Simulation summary

Y3Mg2Cu7 (space group R-3m); DFT-r2SCAN; ε″ (interband, 0.5 eV): 120; ε″ (interband, 0.75 eV): 53; ε″ (interband, 1 eV): 36; ε″ (interband, 1.25 eV): 25; ε″ (interband, 1.5 eV): 18; ε″ (interband, 2 eV): 11
tetragonal Nb2VRu3 (space group P4/mmm, #123); DFT-r2SCAN; ε″ (interband, 0.5 eV): 132; ε″ (interband, 0.75 eV): 54; ε″ (interband, 1 eV): 32; ε″ (interband, 1.25 eV): 34; ε″ (interband, 1.5 eV): 32; ε″ (interband, 2 eV): 36
tetragonal CaYMg14 (space group P4/mmm, #123); DFT-r2SCAN; ε″ (interband, 3 eV): 5.9; ε″ (interband, 5 eV): 1.3
tetragonal CoPtCu (space group P4/nmm, #129); DFT-r2SCAN; ε″ (interband, 0.5 eV): 58; ε″ (interband, 0.75 eV): 49; ε″ (interband, 1 eV): 42; ε″ (interband, 1.25 eV): 41; ε″ (interband, 1.5 eV): 34; ε″ (interband, 2 eV): 23
orthorhombic YIr2Ga5 (space group Immm, #71); DFT-r2SCAN; ε″ (interband, 0.5 eV): 45; ε″ (interband, 0.75 eV): 37; ε″ (interband, 1 eV): 38; ε″ (interband, 1.25 eV): 30; ε″ (interband, 1.5 eV): 21; ε″ (interband, 2 eV): 20
orthorhombic NbRhPt (space group Cmcm, #63); DFT-r2SCAN; ε″ (interband, 3 eV): 27; ε″ (interband, 5 eV): 12
trigonal LaYRh2Ga2 (space group P-3m1, #164); DFT-r2SCAN; ε″ (interband, 0.5 eV): 68; ε″ (interband, 0.75 eV): 45; ε″ (interband, 1 eV): 32; ε″ (interband, 1.25 eV): 23; ε″ (interband, 1.5 eV): 18; ε″ (interband, 2 eV): 16
cubic ordered Hf0.5Zr0.5Nb2 (space group F-43m, #216); DFT-r2SCAN; ε″ (interband, 3 eV): 20; ε″ (interband, 5 eV): 8.6
orthorhombic Pd3Zn5 (space group Cmmm, #65); DFT-r2SCAN; ε″ (interband, 0.5 eV): 79; ε″ (interband, 0.75 eV): 34; ε″ (interband, 1 eV): 21; ε″ (interband, 1.25 eV): 20; ε″ (interband, 1.5 eV): 14; ε″ (interband, 2 eV): 9.2
tetragonal CoPd2Al3 (space group P4/mmm, #123); DFT-r2SCAN; ε″ (interband, 0.5 eV): 34; ε″ (interband, 0.75 eV): 40; ε″ (interband, 1 eV): 40; ε″ (interband, 1.25 eV): 10; ε″ (interband, 1.5 eV): 6.1; ε″ (interband, 2 eV): 5.8
tetragonal Ca2AuGa3Al4 (space group P-4m2, #115); DFT-r2SCAN; ε″ (interband, 0.5 eV): 38; ε″ (interband, 0.75 eV): 24; ε″ (interband, 1 eV): 25; ε″ (interband, 1.25 eV): 18; ε″ (interband, 1.5 eV): 25; ε″ (interband, 2 eV): 25
tetragonal Ni4RhCu4 (space group I4/mmm, #139); DFT-r2SCAN; ε″ (interband, 0.5 eV): 96; ε″ (interband, 0.75 eV): 61; ε″ (interband, 1 eV): 43; ε″ (interband, 1.25 eV): 33; ε″ (interband, 1.5 eV): 26; ε″ (interband, 2 eV): 16
La2Ni4ZnSb3 (space group P-4m2); DFT-r2SCAN; ε″ (interband, 3 eV): 8.9; ε″ (interband, 5 eV): 8.1
monoclinic Y4Ni2Ru (space group C2/m, #12); DFT-r2SCAN; ε″ (interband, 3 eV): 13; ε″ (interband, 5 eV): 6.1
tetragonal Sr2Zn5Ga3 (space group P-4m2, #115); DFT-r2SCAN; ε″ (interband, 0.5 eV): 72; ε″ (interband, 0.75 eV): 42; ε″ (interband, 1 eV): 28; ε″ (interband, 1.25 eV): 17; ε″ (interband, 1.5 eV): 14; ε″ (interband, 2 eV): 24
La3NiAl3Sn2 (space group P-62m); DFT-r2SCAN; ε″ (interband, 0.5 eV): 21; ε″ (interband, 0.75 eV): 21; ε″ (interband, 1 eV): 21; ε″ (interband, 1.25 eV): 24; ε″ (interband, 1.5 eV): 28; ε″ (interband, 2 eV): 23
tetragonal Ba2RhZn3Ge4 (space group P-4m2, #115); DFT-r2SCAN; ε″ (interband, 0.5 eV): 50; ε″ (interband, 0.75 eV): 51; ε″ (interband, 1 eV): 36; ε″ (interband, 1.25 eV): 18; ε″ (interband, 1.5 eV): 19; ε″ (interband, 2 eV): 15
La2Pt2Ga (space group Cmmm); DFT-r2SCAN; ε″ (interband, 3 eV): 12; ε″ (interband, 5 eV): 8.3
tetragonal Co2MoSi (space group P4/mmm, #123); DFT-r2SCAN; ε″ (interband, 0.5 eV): 33; ε″ (interband, 0.75 eV): 20; ε″ (interband, 1 eV): 20; ε″ (interband, 1.25 eV): 22; ε″ (interband, 1.5 eV): 24; ε″ (interband, 2 eV): 25
orthorhombic SrCaAgSi3 (space group Fmmm, #69); DFT-r2SCAN; ε″ (interband, 3 eV): 14; ε″ (interband, 5 eV): 7.6
monoclinic Mg8Ga2Si (space group C2/m, #12); DFT-r2SCAN; ε″ (interband, 0.5 eV): 42; ε″ (interband, 0.75 eV): 23; ε″ (interband, 1 eV): 30; ε″ (interband, 1.25 eV): 37; ε″ (interband, 1.5 eV): 43; ε″ (interband, 2 eV): 37
Pt8In2Sb (space group P4/mmm); DFT-r2SCAN; ε″ (interband, 0.5 eV): 30; ε″ (interband, 0.75 eV): 20; ε″ (interband, 1 eV): 37; ε″ (interband, 1.25 eV): 59; ε″ (interband, 1.5 eV): 62; ε″ (interband, 2 eV): 34
tetragonal LaRh3P (space group I4mm, #107); DFT-r2SCAN; ε″ (interband, 0.5 eV): 30; ε″ (interband, 0.75 eV): 40; ε″ (interband, 1 eV): 38; ε″ (interband, 1.25 eV): 30; ε″ (interband, 1.5 eV): 38; ε″ (interband, 2 eV): 21
hexagonal Sc3Ag4Ge2 (space group P-62m, #189); DFT-r2SCAN; ε″ (interband, 3 eV): 9.5; ε″ (interband, 5 eV): 8.3
orthorhombic Ba6MgZn5 (space group Cmmm, #65); DFT-r2SCAN; ε″ (interband, 3 eV): 3.9; ε″ (interband, 5 eV): 2.4
monoclinic Y4Pd2O (space group P2_1/m, #11); DFT-r2SCAN; ε″ (interband, 3 eV): 6.7; ε″ (interband, 5 eV): 5.7
tetragonal Ba2Ag3InAl4 (space group P-4m2, #115); DFT-r2SCAN; ε″ (interband, 3 eV): 10; ε″ (interband, 5 eV): 5.2
NbMnGaC (space group P-3m1); DFT-r2SCAN; ε″ (interband, 0.5 eV): 25; ε″ (interband, 0.75 eV): 31; ε″ (interband, 1 eV): 30; ε″ (interband, 1.25 eV): 30; ε″ (interband, 1.5 eV): 26; ε″ (interband, 2 eV): 22
orthorhombic Sr2Mg5Al5 (space group Pmmm, #47); DFT-r2SCAN; ε″ (interband, 3 eV): 12; ε″ (interband, 5 eV): 2.2
monoclinic Y6C2Te3Se (space group C2/m, #12); DFT-r2SCAN; ε″ (interband, 3 eV): 5.9; ε″ (interband, 5 eV): 9.7
monoclinic Sr3AlSi3 (space group C2/m, #12); DFT-r2SCAN; ε″ (interband, 0.5 eV): 17; ε″ (interband, 0.75 eV): 24; ε″ (interband, 1 eV): 15; ε″ (interband, 1.25 eV): 12; ε″ (interband, 1.5 eV): 12; ε″ (interband, 2 eV): 15
orthorhombic Ru5Al6 (space group Immm, #71); DFT-r2SCAN; ε″ (interband, 3 eV): 9.9; ε″ (interband, 5 eV): 5.1